DFT results

compound, space group, theory, result, expt.
Mn2Ge3O8, "R-3m, No. 166", HSE06 hybrid DFT, mass per unit volume 5.43 g cm⁻³, -
strontium nickel rhodium antimonide (SrNi4RhSb3), "Amm2, No. 38", r2SCAN meta-GGA, mass per unit volume 7.98 g cm⁻³; energy relative to competing phases 32 meV atom⁻¹; cohesive energy 4.12 eV/atom; density of states at the Fermi level 0.58 per eV per atom, -
rhenium carbide (ReC), "Pmma, No. 51", DFT (PBE), mass per unit volume 12.00 g cm⁻³; energy relative to competing phases 876 meV atom⁻¹; cohesive energy 6.98 eV/atom; density of states at the Fermi level 0.60 per eV per atom, -
FeLiAsO4, "Pc, No. 7", r2SCAN+U, mass per unit volume 3.58 g cm⁻³, -
potassium copper chloride (K2CuCl4), "I4/mmm, No. 139", r2SCAN meta-GGA, mass per unit volume 2.30 g cm⁻³; energy relative to competing phases 2 meV atom⁻¹; cohesive energy 3.16 eV/atom, -
intermetallic CoCuAl3, "P3m1, No. 156", DFT (PBE), mass per unit volume 4.74 g cm⁻³; energy relative to competing phases -16 meV atom⁻¹; cohesive energy 4.17 eV/atom; density of states at the Fermi level 0.26 per eV per atom, -
SbTeI, "P-4m2, No. 115", r2SCAN+D4, mass per unit volume 5.59 g cm⁻³; density of states at the Fermi level 0.051 per eV per atom, "SbTeI (Pnma): density 5.96 g/cm³ (298 K, X-ray)"
vanadium oxide (VO), "Cmcm, No. 63", r2SCAN+U, mass per unit volume 5.55 g cm⁻³; energy relative to competing phases 19 meV atom⁻¹, "VO (NaCl structure, Fm-3m): density 5.6 g/cm³ (about 15% Schottky vacancies, pyknometry)"
Na3BiCdO5, P-1, r2SCAN meta-GGA, mass per unit volume 6.04 g cm⁻³; energy relative to competing phases -1 meV atom⁻¹; cohesive energy 3.57 eV/atom, -
intermetallic RbCaBi, "Pnma, No. 62", r2SCAN+rVV10, mass per unit volume 4.74 g cm⁻³; energy relative to competing phases 22 meV atom⁻¹; cohesive energy 2.73 eV/atom, -
intermetallic NbRu, "P4/mmm, No. 123", DFT (PBE), mass per unit volume 10.08 g cm⁻³; energy relative to competing phases 1 meV atom⁻¹; cohesive energy 7.06 eV/atom; density of states at the Fermi level 1.25 per eV per atom, -
VPb2O3F3, "Cm, No. 8", r2SCAN meta-GGA, mass per unit volume 7.83 g cm⁻³; energy relative to competing phases 15 meV atom⁻¹; cohesive energy 4.80 eV/atom, -